crystal, symmetry, system, theory, result
LiZn3F8, #8, -, r2SCAN meta-GGA, plasma energy 1.18 eV; root-mean-square Fermi velocity 1.69 ×10⁵ m/s; ρ_0λ product 67.7 ×10⁻¹⁶ Ω m²; smallest intraband plasma frequency 0.33 eV; largest principal plasma frequency 1.92 eV; electrical resistivity times electron mean free path (ρ·λ) for transport along the best axis 26.2 ×10⁻¹⁶ Ω m²
RuIBr2, #38, -, r²SCAN+rVV10, D(E_F) 0.34 per eV per atom
CrRhPd2, #123, -, r2SCAN meta-GGA, ρλ product along the least favorable axis 7.15 ×10⁻¹⁶ Ω m²
TbCu4In, #216, -, r2SCAN meta-GGA, CIELAB lightness L* 87; redness (a*) -1; b* coordinate in CIELAB colour space 5; metric chroma C*_ab 5
TlGaSiO4, #159, -, r2SCAN meta-GGA, Ga 4p electron count per atom (filled states) 0.8; Ga 4p-band center vs. VBM (occupied states) -4.23 eV; Si 3p electron count per atom (filled states) 0.9; Si 3p-band center vs. VBM (occupied states) -4.16 eV; O 2p electron count per atom (filled states) 5.1; O 2p-band center vs. VBM (occupied states) -2.50 eV
Fe2Ni8Al, #12, -, r2SCAN meta-GGA, magnetic moment at the Fe site 3.07 μ_B; magnetic moment at the Al site -0.05 μ_B
CaHfZrIr2, I-4m2, -, r2SCAN meta-GGA, reflectance (λ = 450 nm) 41 %; reflectance (λ = 550 nm) 43 %; reflectance (λ = 633 nm) 44 %; reflectance (λ = 650 nm) 45 %
YBiFe2O6, #146, -, r²SCAN+U, logarithmic volume derivative of the magnetic moment 0.14; bulk modulus under hydrostatic loading 134 GPa
BaSrIn2Sn2, #194, -, r2SCAN meta-GGA, unscreened Drude ħω_p 2.13 eV; minimum unscreened plasma energy over polarizations 1.75 eV; lowest plasmon energy 10.87 eV; interband transition threshold 0.48 eV; solar energy absorption of an opaque layer 49 %; visible transmittance T_vis at a film thickness of 10 nm 20 %
CsKBr2F2, #107, -, HSE06 hybrid DFT, computed bandgap 3.51 eV
ScZr2Pt, #71, -, r2SCAN meta-GGA, density of states at the Fermi level with spin-orbit coupling 0.61 per eV per atom; cohesive energy per atom with spin-orbit coupling (SOC) 5.68 eV atom⁻¹
TiNb3V, #11, -, r2SCAN meta-GGA, volume 17.1 Å^3/atom
Fr2C2O4·H2O, C2/c, -, r2SCAN meta-GGA, electric field gradient (EFG) V_zz at carbon nuclei 3.73 ×10²¹ V/m²; electric field gradient asymmetry η at the carbon nucleus 0.21
ScHf2Cu4Si4, #71, -, r2SCAN meta-GGA, mean Sc Bader volume 11.2 Å^3; mean Hf Bader volume 13.6 Å^3; mean Cu Bader volume 13.2 Å^3; mean Si Bader volume 17.5 Å^3
Hf2Ta2Ir, #139, -, r2SCAN meta-GGA, plasma energy 4.82 eV; root-mean-square Fermi velocity 4.27 ×10⁵ m/s; ρ_0λ product 9.41 ×10⁻¹⁶ Ω m²; smallest intraband plasma frequency 3.09 eV; largest principal plasma frequency 5.48 eV; electrical resistivity times electron mean free path (ρ·λ) for transport along the best axis 7.35 ×10⁻¹⁶ Ω m²
CsInNpCl6, #149, -, r²SCAN+rVV10, "electron density-of-states effective mass 16 m_0; effective conduction band density of states (300 K) 1.5e+21 cm^-3; spacing of the two lowest conduction bands in the spin channel of the CBM 0.00 eV; spin splitting between the conduction band edges 0.51 eV; effective mass of a hole (m*_h) 4.3 m_0; m*_DOS,h 2.2 m_0"
Ga4BiAs3, #38, -, r²SCAN+rVV10, bulk modulus B 64 GPa
LiAgCuBr4, #74, -, r²SCAN+U+rVV10, electric field gradient (EFG) V_zz at copper nuclei 10.5 ×10²¹ V/m²; electric field gradient asymmetry η at the copper nucleus 0.18; modulus of the copper nuclear quadrupole coupling e²Qq/h 55.6 MHz; highest ν_NQR(Cu) 27.9 MHz
Sr12Bi5P2, #12, -, r²SCAN+rVV10, E_f -1.02 eV atom⁻¹
CsGaSe2-mC64, -, -, HSE06 hybrid DFT, computed bandgap 2.98 eV
Sc2ON, #15, -, r2SCAN meta-GGA, bulk modulus B 201 GPa
Mg3IrIn3Ge2, #189, -, r2SCAN meta-GGA, unscreened Drude ħω_p 4.87 eV; minimum unscreened plasma energy over polarizations 4.19 eV; lowest plasmon energy 13.93 eV; solar energy absorption of an opaque layer 43 %; visible transmittance T_vis at a film thickness of 10 nm 16 %; spectral width of the hyperbolic regime 0.00 eV
platinum cobaltate delafossite, -, -, r²SCAN+U, G-modulus 119 GPa; Young's modulus (Y) 311 GPa; Poisson's ratio σ 0.30; crystal density 11.6 g/cm³; bulk modulus under hydrostatic loading 254 GPa; universal anisotropy 0.84
TiSiTe, #129, -, r²SCAN+rVV10, G-modulus 41.3 GPa; Young's modulus (Y) 99.2 GPa; Poisson's ratio σ 0.20; crystal density 5.60 g/cm³; bulk modulus under hydrostatic loading 38.0 GPa; universal anisotropy 3.5
C8H8ClNO2, #4, -, r²SCAN+rVV10, "electron density-of-states effective mass 8.2 m_0; effective conduction band density of states (300 K) 5.9e+20 cm^-3; CB1–CB2 separation 0.00 eV; effective mass of a hole (m*_h) 17 m_0; m*_DOS,h 14 m_0; hole effective density of states (Nv) at 300 K 1.4e+21 cm^-3"
ZrTaAlC, #187, -, r2SCAN meta-GGA, volume-normalised absorption cross-section of a small spherical particle in water over 400–700 nm 14 μm²/μm³; volume-normalised absorption cross-section of a small spherical particle in water over 700–1350 nm 5.6 μm²/μm³
Pu3Br3Cl4, #220, -, HSE06 hybrid DFT, computed E_g (one spin channel) 6.38 eV
CsNaPb2I6, #146, -, r²SCAN+rVV10, distance to the convex hull 62 meV atom⁻¹; cohesion energy 2.73 eV atom⁻¹; crystal density 4.90 g/cm³; ΔE_f with SOC -0.993 eV atom⁻¹
Zr6RuSi2, #189, 99Ru Mössbauer spectrum, r2SCAN meta-GGA, isomer shift at Ru nuclei with respect to a metallic Ru absorber 0.33 mm/s; Ru quadrupole coupling constant 1.01 mm/s; electric field gradient (EFG) V_zz at ruthenium nuclei 13.0 ×10²¹ V/m²; electric field gradient asymmetry η at the ruthenium nucleus 0.00
Sr2InGa3, #69, -, r2SCAN meta-GGA, ρλ product along the least favorable axis 34.3 ×10⁻¹⁶ Ω m²
AgCuF3, #14, -, r2SCAN meta-GGA, G-modulus 16.2 GPa; Young's modulus (Y) 45.2 GPa; Poisson's ratio σ 0.40; crystal density 5.99 g/cm³; bulk modulus under hydrostatic loading 69.5 GPa; universal anisotropy 0.88
C10H13NO3, #2, -, r²SCAN+rVV10, N 2p electron count per atom (filled states) 3.4; N 2p-band center vs. VBM (occupied states) -5.80 eV